Task: estimate the r²SCAN+rVV10 result for a short-circuited Pt(001)/PbTiO₃(001)/Pt(001) capacitor with a tetragonal P4mm film (16 cation planes thick, ending in TiO2 below and PbO above, fcc Pt strained to fit the film, abrupt single-domain model, polarized toward the top interface, planes counted from the interface that the polarization points away from) (remark: not checked against measurements).
Answer: density of states at the Fermi level in cation plane 13 0.00057 per eV per cation, density of states at the Fermi level in cation plane 14 0.0033 per eV per cation, density of states at the Fermi level in cation plane 15 0.014 per eV per cation and density of states at the Fermi level in cation plane 16 0.082 per eV per cation

Task: estimate the r²SCAN+rVV10 result for a KNbO₃(001) thin-film capacitor (polar tetragonal P4mm phase) with TiC(001) electrodes at zero bias (short circuit) (17 cation planes thick, ending in KO, rock-salt TiC strained to fit the film, abrupt single-domain model, planes counted from the interface that the polarization points away from) (remark: not checked against measurements; the electrode is strained by up to 8.1%).
Answer: density of states at the Fermi level in cation plane 13 0.0045 per eV per cation, density of states at the Fermi level in cation plane 14 0.33 per eV per cation, density of states at the Fermi level in cation plane 15 0.0061 per eV per cation, density of states at the Fermi level in cation plane 16 0.46 per eV per cation and density of states at the Fermi level in cation plane 17 0.0069 per eV per cation

Task: estimate the r²SCAN+rVV10 result for a P4mm PbTiO₃(001) slab between two RuO₂-terminated SrRuO₃(001) electrodes held at the same potential (17 cation planes thick, ending in PbO, cubic perovskite SrRuO3 strained to fit the film, abrupt single-domain model, planes counted from the interface that the polarization points away from) (remark: not checked against measurements).
Answer: density of states at the Fermi level in cation plane 13 4.7e-05 per eV per cation, density of states at the Fermi level in cation plane 14 0.0014 per eV per cation, density of states at the Fermi level in cation plane 15 0.0029 per eV per cation, density of states at the Fermi level in cation plane 16 0.026 per eV per cation and density of states at the Fermi level in cation plane 17 0.11 per eV per cation

Task: estimate the r²SCAN+rVV10 result for a PbTiO₃(001) thin-film capacitor (polar tetragonal P4mm phase) with Rh-terminated RhAl(001) electrodes at zero bias (short circuit) (16 cation planes thick, ending in TiO2 below and PbO above, CsCl-type RhAl strained to fit the film, abrupt single-domain model, polarized away from the top interface, planes counted from the interface that the polarization points away from) (remark: not checked against measurements; the electrode is strained by up to 7.8%).
Answer: density of states at the Fermi level in cation plane 13 0.0041 per eV per cation, density of states at the Fermi level in cation plane 14 0.37 per eV per cation, density of states at the Fermi level in cation plane 15 0.041 per eV per cation and density of states at the Fermi level in cation plane 16 0.40 per eV per cation